Simulation summary

Within r2SCAN, substitutional Cu on the Pt site (CuPt) (site 1 of 2) in Ba₆Pt₂PdAu in R3, rhombohedral (substituted fraction x = 1/6) is found to have a density of states N(E) averaged over approximately EF ± 0.4 eV of 0.607 states/eV per atom.

Sr₂Mg₅In₃ in P-4m2, tetragonal was studied in HSE06, where its density of states N(E) averaged over approximately EF ± 0.4 eV equals 0.401 states/eV per atom.

Within BEEF-vdW, filled beta-Mn-type Mo₃Ni₂N (remark: doubtful: the average over energy may be far from the value at the Fermi level itself, and can even change the other way) is found to have a density of states N(E) averaged over approximately EF ± 0.4 eV of 0.649 states/eV per atom.

Within HISS, NbMo₃ in P4/mmm, tetragonal is found to have a density of states N(E) averaged over approximately EF ± 0.4 eV of 0.378 states/eV per atom.

Within HSE06, Hf4GePN2 in P-6m2 is found to have a density of states N(E) averaged over approximately EF ± 0.4 eV of 0.270 states/eV per atom.

Within MS-PBEl, In substituting for Ag in Au4Ag in I4/mmm (1 in 5) is found to have a density of states N(E) averaged over approximately EF ± 0.4 eV of 0.274 states/eV per atom.

Within HSE06, the neutral He interstitial (Heᵢ) in Cr₂Ta₂C₃ in P-1, triclinic (simulation box of 35 atoms) is found to have a density of states N(E) averaged over approximately EF ± 0.4 eV of 0.318 states/eV per atom.

ZrTi₅Co₄Si₆ in Amm2, orthorhombic was studied in HSE06, where its density of states N(E) averaged over approximately EF ± 0.4 eV equals 0.493 states/eV per atom and its alloy formation enthalpy from the Cmcm parent compounds Zr₃Co₂Si₃ and Ti₃Co₂Si₃ equals 10.95 meV/atom.

Nb2Se in C2/m was studied in r2SCAN, where its density of states N(E) averaged over approximately EF ± 0.4 eV equals 0.565 states/eV per atom.

Ta₂Se in P4/nmm, tetragonal was studied in rev-vdW-DF2, where its density of states N(E) averaged over approximately EF ± 0.4 eV equals 0.597 states/eV per atom.

Within r2SCAN, substitutional Ru on the Pb site (RuPb) in PbO₂ in Pnma, orthorhombic (substituted fraction x = 1/8) is found to have a density of states N(E) averaged over approximately EF ± 0.4 eV of 0.174 states/eV per atom.

Substitutional Mn on the Pt site (MnPt) in PtAu₂Zn in I-4m2, tetragonal (substituted fraction x = 1/8) was studied in BEEF-vdW, where its density of states N(E) averaged over approximately EF ± 0.4 eV equals 0.302 states/eV per atom, its degree of spin polarisation around EF equals -15.30 %, its total magnetization of the cell equals 4.124 μ_B and its largest single-site spin moment (m_max) equals 3.893 μ_B.

Au₇AgGa₂Sb₂ in I4/mmm, tetragonal was studied in TM, where its density of states N(E) averaged over approximately EF ± 0.4 eV equals 0.398 states/eV per atom.

Within r2SCAN, substitutional Fe on the Pt site (FePt) in YbPt₃ in Pm-3m, cubic (substituted fraction x = 1/24) (remark: 4f moments left out) is found to have a density of states N(E) averaged over approximately EF ± 0.4 eV of 0.676 states/eV per atom, a degree of spin polarisation around EF of -0.82 %, a total magnetization of the cell of 4.431 μ_B and a largest single-site spin moment (m_max) of 3.334 μ_B.

Substitutional Cr on the Mo site (CrMo) (site 2 of 3) in Nb₉Mo₇ in Pm-3m, cubic (substituted fraction x = 1/14) was studied in PBEsol, where its density of states N(E) averaged over approximately EF ± 0.4 eV equals 0.765 states/eV per atom.

Within BEEF-vdW, AgSn₂ in I4/mmm, tetragonal is found to have a density of states N(E) averaged over approximately EF ± 0.4 eV of 0.401 states/eV per atom.

Substitutional Cu on the Rh site (CuRh) in ZrRhAu in I4mm, tetragonal (substituted fraction x = 1/9) was studied in PBEsol, where its density of states N(E) averaged over approximately EF ± 0.4 eV equals 0.527 states/eV per atom.

Mo₂FeB₂ in P4/mbm, tetragonal was studied in LDA, where its density of states N(E) averaged over approximately EF ± 0.4 eV equals 0.609 states/eV per atom, its degree of spin polarisation around EF equals -28.70 % and its largest single-site spin moment (m_max) equals 1.452 μ_B.

Within PBEsol, La substituting for Sr in SrAg3Al2 in P6/mmm (25% La) is found to have a density of states N(E) averaged over approximately EF ± 0.4 eV of 0.495 states/eV per atom.

Within r2SCAN, Zr₃AlN in Cmcm, orthorhombic is found to have a density of states N(E) averaged over approximately EF ± 0.4 eV of 0.550 states/eV per atom.

Substitutional Cr on the Ni site (CrNi) in fluorite-type NiSi₂ (substituted fraction x = 1/16) was studied in r2SCAN (remark: doubtful), where its density of states N(E) averaged over approximately EF ± 0.4 eV equals 0.267 states/eV per atom.

In₂SnGeTe₄ in P2/m, monoclinic was studied in HSE06, where its density of states N(E) averaged over approximately EF ± 0.4 eV equals 0.339 states/eV per atom, its isotropic shear modulus μ (Hill approximation) equals 16.99 GPa, its VRH Young's modulus equals 45.43 GPa and its isotropic Poisson ratio (VRH) equals 0.337.

A neutral S vacancy (VS) (site 2 of 6) in ordered SnS₁.₅Te₀.₅ in P1, triclinic (simulation box of 24 atoms) was studied in HSEsol, where its density of states N(E) averaged over approximately EF ± 0.4 eV equals 0.100 states/eV per atom.

PtNi₅Se₈ in I-4m2, tetragonal was studied in PBEsol, where its density of states N(E) averaged over approximately EF ± 0.4 eV equals 0.572 states/eV per atom.

Within HSE06, a neutral Pd vacancy in BaPdSb2 in P21/m (32-atom cell) is found to have a density of states N(E) averaged over approximately EF ± 0.4 eV of 0.331 states/eV per atom.

Ba2Si3 in Cmcm was studied in PBEsol, where its density of states N(E) averaged over approximately EF ± 0.4 eV equals 0.483 states/eV per atom.

Pt2Ni3Sn4 in P3m1 was studied in PBEsol, where its density of states N(E) averaged over approximately EF ± 0.4 eV equals 0.447 states/eV per atom.

Within TASK, substitutional N on the C site (N_C) (site 2 of 3) in TiTa₂V₃C₃ in P3m1, trigonal (16.7% N-doped) is found to have a density of states N(E) averaged over approximately EF ± 0.4 eV of 0.435 states/eV per atom.

Zr₃NiCu₂Al₃ in P-62m, hexagonal was studied in PBEsol, where its density of states N(E) averaged over approximately EF ± 0.4 eV equals 0.593 states/eV per atom.

Within WC, A15 Nb₃Al in Pm-3n, cubic is found to have a density of states N(E) averaged over approximately EF ± 0.4 eV of 1.281 states/eV per atom.

Within LDA, TiNb4WC4 in P-1 is found to have a density of states N(E) averaged over approximately EF ± 0.4 eV of 0.432 states/eV per atom.

La₂Ru₃RhSi₂P₂ in C2, monoclinic was studied in r2SCAN, where its density of states N(E) averaged over approximately EF ± 0.4 eV equals 0.396 states/eV per atom and its alloy formation enthalpy from the I4mm parent compounds LaRu₂SiP and LaRh₂SiP equals -5.376 meV/atom.